PBEsol ΔSCF on r2SCAN+rVV10 geometries predicts that a surface Ti atom (bonded to 8 Si, and to Cl of the adsorbate; 0.1 Å above the adsorbate-free surface's top heavy atom; one of 2 alike) beside reacted SOCl2 (split into S (on Si and Ti), O (on Si and Ti) and 2 × Cl (on Ti)) on clean C54-TiSi2(001) (at a coverage of 0.64/nm²) (remark: its lab check passed, but had no case like this; the thin slab distorts; the surface is metastable, as it has a lower form; its calibration, in a metal, may not carry over; other products may be lower) has a Ti 2p3/2 core-level binding energy relative to EF (calibrated against one experimental peak) of 454.16 eV.

LAK ΔSCF on r2SCAN geometries predicts that a Ti atom (bonded to 4 N at 2.08 to 2.12 Å; 2.1 Å from the defect's centre; 2.1 Å into the electrode from the electrode's other outer plane) at an N vacancy (4.2 Å into the electrode from the electrode's outer plane) in a stack of TiN(001)/a-SiO2/TiN(001) stack with 1.7 extra O atoms per nm² (remark: atoms' shifts narrowly missed their lab check; one small model of the interface) has a Ti 2p3/2 BE (vs. EF, calibrated to one measured line) of 454.35 eV and a Ti 2p BE shift vs. the mean BE inside the defect-free electrode of -0.62 eV.

r2SCAN ΔSCF on r2SCAN+rVV10 geometries gives a surface Ti atom (bonded to H and 9 Ti, and to N and C of the adsorbate; 0.1 Å above the adsorbate-free surface's top heavy atom) beside reacted SiMe2(NMe2)2 (split into C4H10NSi (on Ti), 2 × H (on Ti) and C2H6N (on Ti)) on clean Ti(0001) (at a coverage of 0.84/nm²) (remark: its lab check passed, but had no case like this; other products may be lower) a Ti 2p3/2 core-level binding energy relative to EF (calibrated against one experimental peak) of 453.84 eV, a ΔBE(Ti 2p3/2) vs. the substrate peak of 0.11 eV, a Ti 2p3/2 initial-state shift vs. the substrate line of 0.23 eV and a screening component of the substrate-referenced titanium 2p3/2 binding-energy shift of -0.12 eV.